DFT results

Ga2BiAs (I-42d) was studied in Boltzmann equation in r²SCAN+rVV10, where its fraction of the phonon thermal conductivity carried by interband tunneling at 300 K (r2SCAN BTE) equals 0.97 % and its r2SCAN BTE mode-averaged phonon linewidth normalized by frequency at 300 K equals 0.92 %. Within r²SCAN+rVV10, Y₃LaSe₄ (R3̄m) is found to have a net spin moment of 0.00 μB per atom.